compound; space group; theory; computed onset above band gap [eV]; onset of direct absorption at 10 per μm [eV]; direct absorption at 589 nm [per μm]; efficiency of an ideal solar cell 0.5 μm thick by direct absorption [%]
Tl2AgBrCl3; Amm2; r2SCAN+rVV10 shifted to the HSE06 gap; 0.22; 1.19; 1.1; 22.8
Ni(SeO3)2; P21/c; r2SCAN+U shifted to the HSE06 gap; 0.25; 2.74; 0.00; 10.0
Rb3BiSb2O6; P-3m1; r2SCAN shifted to the HSE06 gap + SOC; 0.06; 3.13; 2.5; 23.9
sodium thallium tin bromide (Na2TlSnBr6); R3; r2SCAN+rVV10 shifted to the HSE06 gap; 0.15; 0.77; 1.7; 7.0